DFT results

We ran r2SCAN on Cu2Mo3Se4 in P-1 and found that its crystallographic density D_x is 6.87 g cm⁻³, its energy relative to the most stable decomposition products is 36 meV atom⁻¹, its cohesive energy is 4.33 eV/atom and its N(E_F) is 0.41 per eV per atom.

When NbTeS in R3m is calculated with r²SCAN+rVV10, the barrier height for layer gliding is 2.77 meV Å⁻² and the sliding energy barrier (higher value if there are two interlayer gaps) is 2.77 meV Å⁻².